MgAg₂SiS₂Se₂ (C2, #5) / DFT-LDA / formation energy from the elements -0.59 eV per atom
Rh₂SiAs (Pmc2₁, #26) / MACE-MPA-0 (machine-learned potential) / formation energy from the elements -0.64 eV per atom
NaCdPS₄ (I4̄, #82) / r²SCAN / formation energy from the elements -0.73 eV per atom
Na₂AgP (Cmcm, #63) / r²SCAN / formation energy from the elements -0.44 eV per atom
Zr₃Pt₃Ge₂Si (P6̄2m, #189) / r²SCAN+rVV10 / formation energy from the elements -1.09 eV per atom
Ti₃FeTe₆ (R3̄, #148) / r²SCAN+rVV10 (remark: doubtful: it includes the strain energy of another functional's geometry) / formation energy from the elements -0.62 eV per atom
AuGaS₂ (I4̄2d, #122) / r²SCAN / formation energy from the elements -0.45 eV per atom
Pb2Hg3Te5 (I-4m2) / GGA-PBEsol / formation energy from the elements -0.09 eV per atom